Calculated properties

According to MACE-MPA-0 (machine-learned potential), ruthenium sesquisilicide [I4/mmm] (remark: without LO-TO splitting) has a highest Γ-point phonon frequency of 343 cm-1. At the PET-MAD-S 1.6 (machine-learned potential) level, IrRu$_{5}$Ti$_{2}$ [Amm2] (remark: without LO-TO splitting) shows a highest Γ-point phonon frequency of 250 cm-1. At the PET-MAD-S 1.6 (machine-learned potential) level, Rh$_{3}$ScB$_{2}$ [P6/mmm] (using the YRh$_{3}$B$_{2}$ cell parameters) (remark: without LO-TO splitting) shows a highest Γ-point phonon frequency of 590 cm-1. According to rVV10, MoW$_{2}$S$_{5}$Se [Cm] (remark: without LO-TO splitting) has a highest Γ-point phonon frequency of 415 cm-1. At the DFT-PBEsol level, rubidium hydride [P6$_{3}$/mmc] (remark: without LO-TO splitting) shows a highest Γ-point phonon frequency of 761 cm-1. According to PBE0-1/3, Zn$_{2}$STe [P3m1] (remark: without LO-TO splitting) has a highest Γ-point phonon frequency of 332 cm-1. At the PET-MAD-S 1.6 (machine-learned potential) level, PbGe$_{3}$Si [Imm2] (+1.5% axial strain in the [010] direction) (remark: without LO-TO splitting) shows a highest Γ-point phonon frequency of 432 cm-1. At the r2SCAN+D3(BJ) level, TaNa$_{2}$RbSe$_{4}$ [I$\bar{4}$2m] (remark: without LO-TO splitting) shows a highest Γ-point phonon frequency of 276 cm-1.